First-principles data

Within RPBE//rev-vdW-DF2, the elementary step BH2OC(CH3)(CHC(CH3)(O))(ads) → acac(ads) + BH2(ads) on the Rh(211) surface (acac: acetylacetonate) (remark: a lower, chelated state may have been missed) is found to have an ETS − EIS, with the adsorbed reactant as initial state of 0.69 eV.
Within r2SCAN+rVV10//rev-vdW-DF2, the reaction Ru(dmpd)2* → Ru(CH3C(CH)CHC(CH2)CH3)(dmpd)* + H* on Ru(0001) precovered with 7.5 O per nm² (1.59 nm² cell, dmpd: 2,4-dimethylpentadienyl) (remark: the same calculation in rev-vdW-DF2 missed its lab check on clean surfaces' barriers) is found to have an ETS − EIS, with the adsorbed reactant as initial state of 0.27 eV and a transition-state energy relative to that on the clean surface, both referenced to the gas phase of 0.54 eV.